Calculations on trigonal diniobium carbide (#164) with MS0 yield a DOS within ~0.4 eV of E_F of 0.422 states/eV per atom. Calculations on CaAg2Zn2 (I4/mmm) with r²SCAN yield a DOS within ~0.4 eV of E_F of 0.411 states/eV per atom. Calculations on a sheet of Ge2Si10H3 (with Cl for the outermost H) with PBEsol yield an electron affinity of 5.10 eV. Calculations on neutral Ni_{i} in tetragonal intermetallic Y2Ir3NiAl4 (#115) (30-atom cell) with TASK yield a DOS within ~0.4 eV of E_F of 0.462 states/eV per atom. With LDA, we obtain for Te_{Si} in orthorhombic Ca3SiO (#74) (1 in 6) (remark: doubtful: it includes the strain energy of another functional's geometry) a substitutional energy of -0.63 eV. Calculations on rhombohedral intermetallic Ba8AuAg3 (#166) with PBEsol yield a DOS within ~0.4 eV of E_F of 1.033 states/eV per atom. Calculations on As_{Se} (site 2 of 2) in orthorhombic ordered ZnS0.625Se0.375 (#25) (1 in 6) with r²SCAN+D3(BJ) yield a substitutional energy of 2.18 eV. With HSE12s, we obtain for In_{Ga} in trigonal intermetallic LaPdGa (#157) (1 in 9) a DOS within ~0.4 eV of E_F of 0.534 states/eV per atom. With r²SCAN, we obtain for a (010)-oriented orthorhombic intermetallic Zr4Co surface (#72) (18.9 Å film) a γ_surf of 1.55 J/m². With HSE06, we obtain for Cs_{Rb} in α-rubidium azide (1 in 8) a substitutional energy of 0.00 eV. With r²SCAN+D4, we obtain for a (11-20)-oriented hexagonal lithium peroxide surface (#187) (9.3 Å film) a γ_surf of 1.14 J/m². With r²SCAN, we obtain for the (010) surface of Y2Rh2In (Immm) (8.7 Å film) a mean nearest-neighbour (NN) spacing of 2.714 Å, a slab thickness between the outermost nuclei of 7.987 Å and a minimum atomic pair distance r_min of 2.472 Å. Calculations on tetragonal intermetallic CoNi3 (#123) with PBEsol yield a bulk modulus K of 232 GPa. With HSE12, we obtain for cubic barium niobium oxide (Ba3Nb4O12) (#229) (remark: doubtful: the k-mesh, or the interpolation on it, may be too coarse) a DOS within ~0.4 eV of E_F of 0.145 states/eV per atom. Calculations on VIrAl2 (Fm-3m) with PBEsol (remark: without LO-TO splitting) yield a highest phonon wavenumber at q = 0 (without LO–TO splitting) of 338 1/cm. Calculations on Li substituting for Pd (10-fold site) in HfPdGa (P-62c) (1 in 12) with r²SCAN yield a DOS within ~0.4 eV of E_F of 0.380 states/eV per atom.